First-principles data

optB86b-vdW run on PtNiSi2 (No. 31) (remark: doubtful: it includes the strain energy of another functional's geometry) finished: formation enthalpy = -0.56 eV per atom
LAK run on SnZnAg2S4 (No. 112) (remark: doubtful: it includes the strain energy of another functional's geometry) finished: formation enthalpy = -0.60 eV per atom
MACE-MPA-0 (machine-learned potential) run on PbSrSi (No. 62) finished: formation enthalpy = -0.21 eV per atom
r2SCAN run on AlAu2Cu5 (No. 139) finished: formation enthalpy = -0.11 eV per atom
optB88-vdW run on ordered NbMnRuAl0.75Ga0.25 (No. 215) (remark: doubtful: it includes the strain energy of another functional's geometry) finished: formation enthalpy = -0.39 eV per atom
PBEsol run on Zn2SbMn3O8 (R-3m) (remark: not the ground state) finished: formation enthalpy = -1.45 eV per atom
PBEsol run on PbRb2Sb2 (No. 72) finished: formation enthalpy = -0.23 eV per atom
r2SCAN run on CdZnZr4C (No. 2) finished: formation enthalpy = -0.45 eV per atom
r2SCAN+rVV10 run on C10H8Br2I2N2Pd (No. 2) (remark: doubtful: it includes the strain energy of another functional's geometry) finished: formation enthalpy = -0.10 eV per atom
r2SCAN run on PtCoBa2N (No. 123) (remark: not the ground state; doubtful) finished: formation enthalpy = -0.55 eV per atom
HSE06 run on RuHfSi (No. 189) (remark: doubtful: it includes the strain energy of another functional's geometry) finished: formation enthalpy = -1.09 eV per atom
PET-OMAD-S (machine-learned potential) run on Al2CdTe4 (No. 111) finished: formation enthalpy = -0.39 eV per atom
RPA@r2SCAN run on ordered Cs0.5K0.5CaBi (No. 99) finished: formation enthalpy = -0.84 eV per atom
HSE06+D3(BJ) run on GeSe (No. 51) (remark: doubtful: it includes the strain energy of another functional's geometry) finished: formation enthalpy = -0.17 eV per atom; vs observed: GeSe (Pnma): formation enthalpy -50.3 kJ/mol, or -0.26066 eV/atom (298.15 K)
SevenNet-0 (machine-learned potential) run on SnHf3 (No. 221) finished: formation enthalpy = -0.29 eV per atom
HSE06 run on Sc3LaO6 (No. 148) finished: formation enthalpy = -3.59 eV per atom